First-principles data

Cd5SSeTe3 (R3m), R3m order with 21% unlike pairs; r2SCAN; energy relative to the R3m order with 14% unlike pairs 0.624 meV/atom
GaAl3BAs5 (R3m), R3m order with 29% unlike pairs; r2SCAN; energy relative to the R3m order with 14% unlike pairs 8.168 meV/atom